First-principles data

With r2SCAN, we obtain for heavily calcium-doped InAs (F-43m, 1.1×10²¹ dopant atoms/cm³ on 6.25% of the indium sites) (periodic neutral dopants, pristine r2SCAN+rVV10 cell) (remark: not checked against measurements) a spin-orbit correction to the Fermi level's depth below the valence band maximum of the undoped host with rigid bands at the same hole density of 0.102 eV.
Calculations on Mg-doped BAs (F-43m, 5.7×10²⁰ cm⁻³, 1.56% of B sites substituted) (periodic dopants in the neutral charge state, lattice vectors of the r2SCAN-relaxed undoped host) with r2SCAN (remark: not checked against measurements) yield a spin-orbit correction to the Fermi level's depth below the valence band maximum of the undoped host with rigid bands at the same hole density of 0.062 eV.